Simulation summary

| crystal | theory | remark | Ed on the upper terrace (hop mechanism) [eV] | diffusion barrier for hopping along the lower step edge [eV] | activation energy for hopping down over the step edge, starting at the upper edge [eV] | Ehrlich–Schwoebel barrier for hopping (step-descent saddle energy minus terrace saddle energy) [eV] | Ea for step descent by exchange (initial state at the upper step edge) [eV] | Ehrlich–Schwoebel barrier for exchange (step-descent saddle energy minus terrace saddle energy) [eV] |
|---|---|---|---|---|---|---|---|---|
| single Ir adatom at a close-packed step of Cu(100) | DFT-PBEsol | the same calculation in r2SCAN+rVV10 missed its lab check on barriers; the adatom is metastable, as it's lower once it enters or rearranges the surface | 1.208 | 0.599 | 2.048 | 0.831 | 0.466 | -0.751 |